Simulation summary

Q: What does DFT (r2SCAN) give for SrLaScZrO6 [Pc]?
A: The static dielectric constant κ is 29.6.

Task: estimate the r2SCAN+rVV10 result for Mg₂HgZnTe₄ [No. 121] (face: (0 0 1)).
Answer: A({001})/A_total from the Wulff construction 14 %

Task: estimate the DFT (r2SCAN) result for the (11-21) surface of Fe2P [P-62m] (remark: on the first side of (11−21), nearest to Fe).
Answer: dissociation barrier of adsorbed H₂O (r2SCAN) 0.96 eV, dissociative adsorption barrier of gas-phase H₂O (r2SCAN) 0.42 eV, H₂O dissociated-state energy with the fragments next to each other (r2SCAN meta-GGA) -0.72 eV and r²SCAN transition state energy for dissociative chemisorption of H₂O 0.42 eV

Task: estimate the DFT (r2SCAN) result for CdGa₂GeAs₄ [No. 121].
Answer: mass density 5.41 g/cm^3, energy relative to competing phases 12 meV atom⁻¹ and cohesion energy 3.05 eV/atom

Task: estimate the r2SCAN+rVV10 result for Na2BiSbSe4 [P2/m].
Answer: mass density 5.55 g/cm^3, energy relative to competing phases 13 meV atom⁻¹ and cohesion energy 3.09 eV/atom

Q: What does DFT (r2SCAN) give for MgZnAl₄As₄Te₂ [No. 26]?
A: The enthalpy of formation is -0.63 eV/atom.

Q: What does DFT (r2SCAN) give for a (011̄2) slab of Mg₃Ga₂Te₄O₁₈ [No. 155]?
A: The E_surf is 1.11 J/m².

Task: estimate the r2SCAN+rVV10 result for AgCuReCl₆ [No. 146].
Answer: mass density 4.80 g/cm^3, energy relative to competing phases 29 meV atom⁻¹ and cohesion energy 3.37 eV/atom

Q: What does hybrid DFT (HSE06) give for Nb₂SiC [No. 194]?
A: The calculated bandgap energy is 0.00 eV.

Q: What does r2SCAN+rVV10 give for ZnAs₂O₄ [No. 128]?
A: The magnetic moment per atom is 0.00 μB per atom.

Q: What does DFT (r2SCAN) give for Lu₈O₁₁ [No. 2]?
A: The calculated bandgap energy is 0.85 eV.

Task: estimate the the study of a defect (r2SCAN, against HSE06's band edges) result for the hydrogen interstitial (Hᵢ) in YB₃O₆ [No. 72].
Answer: defect formation energy at mid-gap under the most favorable growth conditions 1.94 eV

Q: What does hybrid DFT (HSE06) give for Sr2BiNiO6 [P21/c]?
A: The calculated lowest direct bandgap is 1.04 eV.

Task: estimate the DFT (r2SCAN) result for V₁₀Re₃Fe₃Sb₂ [No. 139].
Answer: volume per atom 14.9 A^3/atom

Q: What does r2SCAN+rVV10 give for Be2PoTe [P3m1]?
A: The mass density is 6.22 g/cm^3, the energy relative to competing phases is 13 meV atom⁻¹ and the cohesion energy is 3.46 eV/atom.

Q: What does DFT (r2SCAN) give for the (201) surface of PrNiGa [Pnma] (no spin)?
A: The WF is 3.35 eV.